- W3MoSe8 (P-6m2), +3% uniaxial strain along [11-20], other dimensions held: rev-vdW-DF2 directionally averaged hole effective mass (harmonic mean) 0.896 m₀, E$_{strain}$ 9.727 meV atom⁻¹, stress along the uniaxial loading direction (positive for tension) 4.970 GPa